Calculated properties

| Formula | Space group | Theory | Result |
|---|---|---|---|
| Pt5PdZn4 | P4/mmm | MACE-MPA-0 (machine-learned potential) | C44 78.59 GPa; Poisson's ratio (Voigt–Reuss–Hill average) 0.337; polycrystalline longitudinal sound velocity 4.193 km/s; transverse sound velocity vt of the polycrystalline aggregate 2.081 km/s; θD from the mean sound velocity 283.7 K |
| In₂Co₃ | #123 | MACE-MPA-0 (machine-learned potential) | C44 87.69 GPa; Poisson's ratio (Voigt–Reuss–Hill average) 0.321; polycrystalline longitudinal sound velocity 4.675 km/s; transverse sound velocity vt of the polycrystalline aggregate 2.400 km/s; θD from the mean sound velocity 328.5 K |
| Mg₂Cd₅Se₂Te₅ | #160 | SevenNet-l3i5+D3(BJ) (machine-learned potential) | C44 10.40 GPa; Poisson's ratio (Voigt–Reuss–Hill average) 0.369; polycrystalline longitudinal sound velocity 3.287 km/s; transverse sound velocity vt of the polycrystalline aggregate 1.498 km/s; θD from the mean sound velocity 157.9 K |
| beta1-trinickel silicide | - | SG4 | C44 149.7 GPa; Poisson's ratio (Voigt–Reuss–Hill average) 0.287; polycrystalline longitudinal sound velocity 6.980 km/s; transverse sound velocity vt of the polycrystalline aggregate 3.818 km/s; θD from the mean sound velocity 581.0 K |
| PbSi₃CGe₃ | #156 | PET-OMAD-S (machine-learned potential) | C44 36.47 GPa; Poisson's ratio (Voigt–Reuss–Hill average) 0.254; polycrystalline longitudinal sound velocity 5.071 km/s; transverse sound velocity vt of the polycrystalline aggregate 2.912 km/s; θD from the mean sound velocity 352.1 K |
| ZrSb₂O₆F₂ | #164 | SevenNet-0+D3(BJ) (machine-learned potential) | C44 23.90 GPa; Poisson's ratio (Voigt–Reuss–Hill average) 0.279 |
| Ni₇Nb | #187 | PET-OMat-S (machine-learned potential) | C44 62.21 GPa; Poisson's ratio (Voigt–Reuss–Hill average) 0.334; polycrystalline longitudinal sound velocity 5.809 km/s; transverse sound velocity vt of the polycrystalline aggregate 2.901 km/s; θD from the mean sound velocity 428.1 K |
| BePb₃S₄ | #123 | PET-MAD-S 1.6 (machine-learned potential) | C44 4.42 GPa; Poisson's ratio (Voigt–Reuss–Hill average) 0.312 |